DFT results

r2SCAN meta-GGA run on ordered PbZr0.5Ti0.5O3 (Pmm2), substitutional bismuth impurity at the lead site (Bi_Pb), with 12.5% bismuth (remark: doubtful: the moment doesn't fit the electron count, so bands are partly filled on this k-mesh) finished: cell spin magnetic moment = 0.704 Bohr magnetons, maximum spin magnetic moment on a single atom = 0.234 Bohr magnetons